Computed values

## Pd3In7 (Im-3m), (1 1 0) surface, terminated by half a layer of In, with Pd beneath
r2SCAN meta-GGA results
surface energy σ: 0.91 J m-2

## spinel trisilicon tetranitride, P substituting for N, in the growth regime where the defect forms most readily
r²SCAN with HSE06 band edges results
remark: further charges may be stable
formation energy at the VBM for charge state -2: 14.28 eV

## anti-Ruddlesden-Popper Ba4Bi2O, (0 0 1) surface, Ba-terminated, with Bi beneath, from the bulk band edges
HSE06 hybrid DFT results
electron affinity (EA): 2.61 eV

## quartz (silicon(IV) oxide) (P3_221), H-O pair (H_i–O_i)
HSE06 hybrid DFT results
binding energy for (H_i–O_i)• from H_i• + O_i× (energy cost of separating the pair): 0.42 eV
binding energy for (H_i–O_i)× from H_i• + O_i′ (energy cost of separating the pair): 2.26 eV
binding energy for (H_i–O_i)′ from H_i• + O_i′′ (energy cost of separating the pair): 4.05 eV

## Pt2SnS6 (C2/m), F substituting for S, 4i position, fractional coordinates 0.33, 0, 0.9
r²SCAN+rVV10 with HSE06 band edges results
charge-state transition level (+/0) referenced to the VBM: 0.95 eV
charge-state transition level (+/0) under the CBM: 0.98 eV
charge-state transition level (0/-) referenced to the VBM: 1.75 eV
charge-state transition level (0/-) under the CBM: 0.18 eV

## MgZnTe2 (R3m), (10-14) surface, ending in half a plane of MgZn over Te, from the bulk band edges
r²SCAN+rVV10 results
electron affinity (EA): 4.22 eV

## Dy2O3 (Ia-3), interstitial Zn
HSE06 hybrid DFT results
remark: 4f levels left out
charge-state transition level (2+/0) referenced to the VBM: 4.31 eV
charge-state transition level (2+/0) under the CBM: 1.17 eV
charge-state transition level (0/-) referenced to the VBM: 4.89 eV
charge-state transition level (0/-) under the CBM: 0.60 eV
charge-state transition level (-/2-) referenced to the VBM: 5.26 eV
charge-state transition level (-/2-) under the CBM: 0.22 eV

## Sr3Sn2O7 (Cmcm), neutral Sr vacancy defect, 8g position, fractional coordinates 0.19, 0.24, 0.25, Sr-rich chemical potential
r2SCAN meta-GGA results
formation energy: 9.50 eV

## CaP4 (P2_1/c), (0 0 1) surface, terminated by half a layer of P, with Ca beneath and, on the other side, terminated by half a layer of P, with P and P beneath
r2SCAN meta-GGA results
mean E_surf: 0.84 J m-2
azimuthally averaged mean surface stress (tensile > 0): 0.3 N/m

## AgZn2GaO4 (I-42m), (1 1 0) surface, AgGaO2-terminated, with O beneath, from the bulk band edges
r2SCAN meta-GGA results
E_vac − E_VBM: 5.64 eV

## Ba4AgAuO6 (Cmcm), antisite Au on the Ba sublattice, 8g site at (0.15, 0.93, 0.25)
r²SCAN with HSE06 band edges results
remark: further charges may be stable
PL band width W(300 K) for electron capture by the 0 state: 0.38 eV

## La2ZnPdO6 (P2_1/c), N substituting for O, 4e site (0.26, 0.71, 0.04)
r²SCAN with HSE06 band edges results
emission linewidth at 300 K for hole capture by the -1 charge state: 0.42 eV

## Sr3Ca3Au4 (Amm2), (011) surface, ending in Au over Sr
r2SCAN meta-GGA results
vacuum work function: 2.70 eV

## Zn2TeSe (P3m1), (10-10) surface, ending in ZnSe over ZnTe, from the bulk band edges
r²SCAN+rVV10 results
electron affinity (EA): 4.33 eV

## scheelite-type lanthanum orthoarsenate, O vacancy defect
HSE06 hybrid DFT results
remark: further charges may be stable
charge-state transition level (2+/0) referenced to the VBM: 2.59 eV
charge-state transition level (2+/0) under the CBM: 3.69 eV

## MnS2 (Pnnm), neutral Mn vacancy, Mn-rich
r2SCAN meta-GGA results
formation energy without structural relaxation: 4.05 eV
variation of the total magnetic moment: -1.2 μ_B

## MoTe2 (P-6m2), Nd on Mo's site, site 1a at 0 0 0
HSE06 hybrid DFT results
remark: further charges may be stable; 4f levels left out
charge-state transition level (0/-) referenced to the VBM: 0.41 eV
charge-state transition level (0/-) under the CBM: 0.87 eV

## Sr11In7 (Fm-3m), dilute Si solute
r2SCAN meta-GGA results
remark: it replaces In; with a chemical potential of -0.97 eV for the replaced atom
solution energy referenced to the solute's elemental chemical potential: -0.61 eV

## AgBiCr2O8 (I-4), N substituting for O, 8g site at (0.13, 0.74, 0.83)
HSE06 hybrid DFT results
remark: By its imaginary polar vibration the perfect crystal would distort at 0 K, and these numbers are for the undistorted form
charge-state transition level (3+/2+) referenced to the VBM: 0.70 eV
charge-state transition level (3+/2+) under the CBM: 1.85 eV

## HfMo2O8 (hafnium molybdate) (P-31c), interstitial H
r²SCAN+rVV10 with HSE06 band edges results
charge-state transition level (+/0) referenced to the VBM: 3.81 eV
charge-state transition level (+/0) under the CBM: 0.85 eV

## MnFeSi (P-62m), (10-10) surface, Mn-terminated, with Si beneath
r2SCAN meta-GGA results
vacuum work function: 4.41 eV

## Na2Hf(OH)6 (R-3), (10-11) surface, H-terminated, with O and Na beneath
r²SCAN+rVV10 results
Δz of surface H (positive away from the slab center): 0.43 angstrom

## BaFe2Al9 (P6/mmm), (10-10) surface, ending in half a plane of BaAl over 2 Al
r2SCAN meta-GGA results
on-site magnetic moment μ of the outermost Fe atoms: 1.66 μ_B

## V4ZnGeC2 (P-6m2), (10-10) surface, ending in Ge (out of V2Ge) over 2 V (out of V2Zn) and 2 C
r2SCAN meta-GGA results
vacuum work function: 3.99 eV